Mg8Au3Sn2 [Cmmm, orthorhombic] by N12-SX => calculated band gap 0.0 eV
Ba2Sr2PBr5 [Immm, orthorhombic] by MACE-MPA-0+D3(BJ) (machine-learned potential) => elastic Debye temperature 192.6 K
CoNi2Pt2 [C2, monoclinic] by DFT (PBEsol) => volume 12 Å³/atom
Ni6BSn2 [Fm-3m] by MACE-MPA-0 (machine-learned potential) => lowest optical phonon at the zone centre (negative if imaginary) 89.17 cm⁻¹
BaNi4O8 [R-3m, rhombohedral], S replacing Ni (SNi) (site 1 of 2), 1 out of 8 by DFT (PBEsol) => density of states within about 0.4 eV of the Fermi level 0.497 states/eV per atom, spin polarisation near the Fermi level 54.07 %, net spin moment of the cell 5.973 μB, largest spin moment on one atom 1.004 μB
In3PAsSb [Pm, monoclinic], Si replacing As (SiAs) (site 1 of 2), 1 out of 4 by hybrid DFT (HSE06) => calculated gap between filled and empty levels 0.000 eV
CrNiGe [Cmcm, orthorhombic], neutral Ni vacancy (VNi), 24-atom supercell by DFT (LDA) => density of states within about 0.4 eV of the Fermi level 0.662 states/eV per atom, net spin moment of the cell 0.000 μB, largest spin moment on one atom 2.712 μB
Ti4Nb4Si5Ge3 [Pm, monoclinic], Sb replacing Si (SbSi) (site 3 of 5), 1 out of 10 by DFT (r2SCAN) => substitution energy 1.2 eV
LiZrMn2Se6 [P-3m1, trigonal], neutral antisite Zr on the Se sublattice (ZrSe) (next to 3 Li and 3 Mn), 30 atoms per supercell, pure elements as reference by hybrid DFT (HSE06) (remark: doubtful: it includes the strain energy of another functional's geometry) => defect formation energy 1.8 eV
BaSiF6 [Fm-3m] by DFT (PBEsol) => calculated smallest direct gap 7.113 eV
BaMgAu [P-6m2] by optB88-vdW => density of states within about 0.4 eV of the Fermi level 0.689 states/eV per atom
Sr4SnP [P4/mmm], neutral P vacancy, 24-atom cell, from the pure elements by hybrid DFT (HSE06) (remark: doubtful: it includes the strain energy of another functional's geometry) => defect formation energy 3.8 eV
BaAl4O7 [C2/c, monoclinic], neutral Al vacancy (VAl) (site 2 of 2), 48-atom supercell by DSH (remark: doubtful) => calculated widest gap near the Fermi level 5.276 eV
InGaAsSb [Pmm2] by DFT (PBEsol) => density 5.575 g/cm³, mean distance to the nearest neighbour 2.582 Å, mean distance from Ga to its 4 nearest neighbours 2.579 Å, mean distance from In to its 4 nearest neighbours 2.710 Å
FeIr2Rh [I-4m2, tetragonal] by PET-OMat-S (machine-learned potential) => lowest optical phonon at the zone centre (negative if imaginary) 134.2 cm⁻¹
ScHfZr2N4 [P2/m, monoclinic], neutral C interstitial (C_i), 32-atom supercell by BEEF-vdW => density of states within about 0.4 eV of the Fermi level 0.263 states/eV per atom
(100)-oriented AcOBr surface [P4/nmm, tetragonal], 10.7 Å thick film by r2SCAN+D3(BJ)-ATM => calculated smallest direct gap 4.341 eV
Nb4Co3Ir [Pm, monoclinic] by DFT (PBEsol) (remark: doubtful: it relaxed to a cell whose proportions differ from the given one's by over 8%) => density of states within about 0.4 eV of the Fermi level 0.814 states/eV per atom, energy of mixing from NbCo and NbIr in the Pnma structure 23.53 meV/atom
Si3CSn2 [Cm, monoclinic], neutral C vacancy (VC), 36 atoms per supercell, pure elements as reference by PET-OMat-S (machine-learned potential) => defect formation energy 0.2 eV
(101)-oriented ThCr2Si2-type BaRu2As2 surface, 7.8 Å thick film by DFT (r2SCAN) => surface energy 1.3 J/m2
PbN2S2 [P2_12_12_1, orthorhombic], neutral antisite S on the Pb sublattice (SPb), 40 atoms per supercell, pure elements as reference by hybrid DFT (HSE06) (remark: doubtful: it includes the strain energy of another functional's geometry) => defect formation energy 2.4 eV
(100)-oriented Fe8Co2Si surface [C2/m, monoclinic], 13.7 Å thick film by HISS (remark: doubtful: it includes the strain energy of another functional's geometry) => surface energy 2.2 J/m2
(110)-oriented Nb4Mo3Cr surface [P4/mmm, tetragonal], 11.2 Å thick film by hybrid DFT (HSE06) => work function 4.6 eV
Hf6CuTe2 [P-62m, hexagonal] by DFT (r2SCAN) => energy of formation -0.4 eV/atom